gas-phase reaction Zr(MeCp)Et3 → Zr(MeCp)HEt2 + C2H4 | CCSD(T)//PBE0-D3(BJ) (remark: not checked against measurements) | reaction enthalpy at 298 K 98.1 kJ/mol
the gas-phase reaction Ir(MeCp)(chd) + H2O → Ir(OH)(chd) + MeCpH, chd: 1,3-cyclohexadiene | PBE0-D3(BJ) (remark: not checked against measurements) | reaction enthalpy at 298 K 188.8 kJ/mol | reaction entropy at 298 K and 1 bar 44 J/(mol K)
Al(CH$_3$)$_2$Cl + AlH$_3$ → AlH(CH$_3$)Cl + AlH$_2$(CH$_3$) (gas-phase ligand exchange) | ωB97M-V//ωB97X-D3(BJ) (remark: not checked against measurements) | reaction enthalpy at 298 K 4.1 kJ/mol | Gibbs energy of reaction at 100 °C and 1 bar -4.0 kJ/mol | Gibbs energy of reaction at 200 °C and 1 bar -6.2 kJ/mol | Gibbs energy of reaction at 300 °C and 1 bar -8.4 kJ/mol | Gibbs energy of reaction at 400 °C and 1 bar -10.7 kJ/mol
gas-phase reaction MoO2(NMe2)2 → MoO2H(NMe2) + MeN=CH2 | CCSD(T)//PBE0-D3(BJ) (remark: not checked against measurements) | reaction enthalpy at 298 K 162.9 kJ/mol
gas-phase reaction AlH3 → AlH2 + H | rev-vdW-DF2//PBE0-D3(BJ) (remark: not checked against measurements) | reaction enthalpy at 298 K 344.3 kJ/mol
gas-phase oxidative addition Ir(C2H4)(acac) + HCl → IrH(C2H4)(acac)Cl, acac: acetylacetonate | r2SCAN-D4//ωB97X-D3(BJ) (remark: the same calculation in ωB97M-V missed its lab check on transition metals' reaction enthalpies) | reaction enthalpy at 298 K -211.4 kJ/mol
Ga(CH$_3$)$_3$ + SiH$_2$Cl$_2$ → Ga(CH$_3$)$_2$Cl + SiH$_2$ClCH$_3$ (gas-phase ligand exchange) | r2SCAN-D4//ωB97X-D3(BJ) (remark: not checked against measurements) | reaction enthalpy at 298 K -66.6 kJ/mol
gas-phase reaction GeCl4 + H2O → GeCl3(OH) + HCl | r2SCAN-D4//PBE0-D3(BJ) (remark: not checked against measurements) | reaction enthalpy at 298 K 22.8 kJ/mol
gas-phase reaction Be(NMe2)2 → BeH(NMe2) + MeN=CH2 | ωB97M(2)//PBE0-D3(BJ) (remark: not checked against measurements) | reaction enthalpy at 298 K 183.6 kJ/mol
the gas-phase reaction N(CH3)3 → CH3N(CH2)CH3 + H | CCSD(T)//PBE0-D3(BJ) (remark: not checked against measurements) | reaction enthalpy at 298 K 387.1 kJ/mol
reaction in which gaseous NbCl$_5$ and Al(N(CH$_3$)$_2$)3 swap ligands to produce gaseous Nb(N(CH$_3$)$_2$)Cl$_4$ and Al(N(CH$_3$)$_2$)2Cl | PBE0-D3(BJ)//ωB97X-D3(BJ) (remark: not checked against measurements) | reaction enthalpy at 298 K -87.8 kJ/mol
SiBr$_4$ + Al(CH$_3$)$_2$Cl → SiBr$_3$Cl + Al(CH$_3$)$_2$Br (gas-phase ligand exchange) | ωB97M-V//ωB97X-D3(BJ) (remark: not checked against measurements) | reaction enthalpy at 298 K -5.1 kJ/mol | Gibbs energy of reaction at 100 °C and 1 bar -9.7 kJ/mol | Gibbs energy of reaction at 200 °C and 1 bar -11.2 kJ/mol | Gibbs energy of reaction at 300 °C and 1 bar -12.6 kJ/mol | Gibbs energy of reaction at 400 °C and 1 bar -14.1 kJ/mol